Simulation summary

compound, symmetry, case, functional, remark, substitutional energy [eV]
In6AsSb5, P-1, "substitutional Si on the Sb site (site 3 of 3), 1 of 10 replaced", r2SCAN+SOC, doubtful: it includes the strain energy of another functional's geometry, 1.1